Calculated properties

DFT-PBE predicts that Hf₄Ni₇Sn₆ intermetallic (space group Im-3m) has a volume of 17.2 Å³ per atom.
DFT-PBE predicts that beryllium boride (BeB₂) (space group P6₃/mmc) has a volume of 6.5 Å³ per atom.
DFT-PBE predicts that MnAg2Au2 (space group C2/m) has a volume of 17.2 Å³ per atom.
DFT-r2SCAN gives scheelite SrWO₄ a volume of 14.7 Å³ per atom.
r2SCAN+D4 predicts that N₂S₅O₇ (space group P1) has a volume of 16.3 Å³ per atom.
DFT-r2SCAN gives CdAlBO₄ (space group I-4) a volume of 11.3 Å³ per atom.
DFT-r2SCAN gives ZrPdGe (space group Pnma) a volume of 17.1 Å³ per atom.
r2SCANh gives thallium actinium selenide (TlAcSe₂) (space group R-3m) a volume of 34.6 Å³ per atom.